When Zn3Zr [#221] (lattice fixed to that of TiZn3) is calculated with DFT (LDA), the density of states within about 0.2 eV of the Fermi level is 0.582 states/eV per atom, the mean Fermi velocity is 4.489 10⁵ m/s, the shear modulus (Hill average) is 78.36 GPa, the Young's modulus (Hill average) is 207.8 GPa, the elastic constant C11 is 255.9 GPa and the elastic constant C12 is 170.2 GPa.
We ran r²SCAN+rVV10 on MoSe4Ta [#187] and found that its density of states within about 0.2 eV of the Fermi level is 0.413 states/eV per atom.
We ran LAK on CSi [#51] and found that its density of states within about 0.2 eV of the Fermi level is 0.188 states/eV per atom and its mean Fermi velocity is 8.652 10⁵ m/s.
When La2RuMnO6 [Fm-3m] is calculated with DFT (r2SCAN), the density of states within about 0.2 eV of the Fermi level is 0.399 states/eV per atom, the spin polarisation near the Fermi level is -32.13 % and the largest spin moment on one atom is 2.870 μB.
We ran PW91 on CMoNNb [#160] and found that its density of states within about 0.2 eV of the Fermi level is 0.390 states/eV per atom and its mean Fermi velocity is 5.206 10⁵ m/s.
We ran DFT-PBEsol on Ge2NbSb [#160] and found that its density of states within about 0.2 eV of the Fermi level is 0.572 states/eV per atom and its mean Fermi velocity is 3.546 10⁵ m/s.
When Fe [#225] is calculated with DFT (LDA) (remark: doubtful), the density of states within about 0.2 eV of the Fermi level is 1.543 states/eV per atom, the mean Fermi velocity is 3.929 10⁵ m/s, the shear modulus (Hill average) is 204.1 GPa, the Young's modulus (Hill average) is 511.2 GPa, the elastic constant C11 is 509.6 GPa and the elastic constant C12 is 260.5 GPa. In experiments on Fe (Im-3m), the shear modulus is 81.4 GPa (293 K) and the Young's modulus is 210 GPa (welded).
We ran DFT (LDA) on BiI [#194] (remark: doubtful) and found that its density of states within about 0.2 eV of the Fermi level is 1.037 states/eV per atom.